{"formula": "Ni2Zn5", "sg": "P4/mbm, tetragonal", "xc": "DFT (r2SCAN)", "Im ε_inter at ħω = 0.5 eV": 30, "Im ε_inter at ħω = 0.75 eV": 19, "Im ε_inter at ħω = 1 eV": 11, "Im ε_inter at ħω = 1.25 eV": 8.7, "Im ε_inter at ħω = 1.5 eV": 8.6, "Im ε_inter at ħω = 2 eV": 14}
{"formula": "Ba2PtZn", "sg": "Amm2, orthorhombic", "xc": "DFT (r2SCAN)", "Im ε_inter at ħω = 3 eV": 6.3, "Im ε_inter at ħω = 5 eV": 3.4}
{"formula": "Zr4N3", "sg": "C2/m, monoclinic", "xc": "DFT (r2SCAN)", "Im ε_inter at ħω = 0.5 eV": 40, "Im ε_inter at ħω = 0.75 eV": 38, "Im ε_inter at ħω = 1 eV": 35, "Im ε_inter at ħω = 1.25 eV": 32, "Im ε_inter at ħω = 1.5 eV": 26, "Im ε_inter at ħω = 2 eV": 26}
{"formula": "Rh5Zn4Si", "sg": "P4/mmm, tetragonal", "xc": "DFT (r2SCAN)", "Im ε_inter at ħω = 3 eV": 12, "Im ε_inter at ħω = 5 eV": 4.9}
{"formula": "HfZrZn6", "sg": "P-6m2", "xc": "DFT (r2SCAN)", "Im ε_inter at ħω = 0.5 eV": 35, "Im ε_inter at ħω = 0.75 eV": 29, "Im ε_inter at ħω = 1 eV": 38, "Im ε_inter at ħω = 1.25 eV": 31, "Im ε_inter at ħω = 1.5 eV": 25, "Im ε_inter at ħω = 2 eV": 17}
{"formula": "NbCoSi", "sg": "P4/nmm, tetragonal", "xc": "DFT (r2SCAN)", "Im ε_inter at ħω = 0.5 eV": 36, "Im ε_inter at ħω = 0.75 eV": 40, "Im ε_inter at ħω = 1 eV": 41, "Im ε_inter at ħω = 1.25 eV": 38, "Im ε_inter at ħω = 1.5 eV": 37, "Im ε_inter at ħω = 2 eV": 22}
{"formula": "RhTa3S6", "sg": "P6322", "xc": "DFT (r2SCAN)", "Im ε_inter at ħω = 0.5 eV": 24, "Im ε_inter at ħω = 0.75 eV": 11, "Im ε_inter at ħω = 1 eV": 22, "Im ε_inter at ħω = 1.25 eV": 15, "Im ε_inter at ħω = 1.5 eV": 14, "Im ε_inter at ħω = 2 eV": 6.9}
{"formula": "LaRuZn11", "sg": "C2/m, monoclinic", "xc": "DFT (r2SCAN)", "Im ε_inter at ħω = 3 eV": 16, "Im ε_inter at ħω = 5 eV": 7.5}